With r²SCAN, we obtain for tetragonal Ti4Ru2RhPb2 (I4/mmm) a volume of 18.0 Å³ per atom.
With r²SCAN, we obtain for rhombohedral NaAgF2 (R-3m) a volume of 13.2 Å³ per atom.
Calculations on orthorhombic SnGe2 (Cmcm) with r²SCAN yield a volume of 26.6 Å³ per atom.
Calculations on YFe11B (P4/nmm) with r²SCAN yield a volume of 12.5 Å³ per atom.
With PBEsol, we obtain for orthorhombic LaWSbO6 (P212121) a volume of 15.1 Å³ per atom.
With r²SCAN, we obtain for Hf3FeSi3 (Cmcm) a volume of 16.0 Å³ per atom.
Calculations on LiBaTeF (P4/nmm) with r2SCAN+rVV10 yield a volume of 24.3 Å³ per atom.
With r2SCAN+rVV10, we obtain for monoclinic Ca2BiAlO6 (P21/c) a volume of 11.6 Å³ per atom.
Calculations on orthorhombic Ba2Sc12Pd10CuSb12S2 (Pmm2) with r²SCAN yield a volume of 22.6 Å³ per atom.
With r2SCAN+rVV10, we obtain for tetragonal Cs2NaCaH5 (I4mm) a volume of 22.1 Å³ per atom.
Calculations on NaCa3Mn8O16 (Pm) with r2SCAN+U yield a volume of 10.7 Å³ per atom.
With r²SCAN, we obtain for orthorhombic Fe2Pd7 (Fmmm) a volume of 14.5 Å³ per atom.